Within transition-state theory on rev-vdW-DF2//r2SCAN+rVV10 (no better than guessing on published processes), the initial uptake of bis(ethylcyclopentadienyl)ruthenium with no inhibitor on bare Ta(110) against SiOCH (modelled by methylated amorphous SiO2 with 2.8 Si-CH3 and 1.4 OH per nm²) (precursor gas at 10 Pa) (remark: this method missed its lab check on sticking probabilities; first steps on ideal surfaces, not a film's selectivity; one patch of a glass that a learned potential made; the slab may have a lower form; this approach missed its lab check on selectivity; uptake on SiOCH may be too high; uptake on Ta(110) may be too high) is found to have an orders of magnitude by which uptake on Ta(110) is faster than on SiOCH at 250 °C of 17.8 and an orders of magnitude by which uptake on Ta(110) is faster than on SiOCH at 350 °C of 15.0.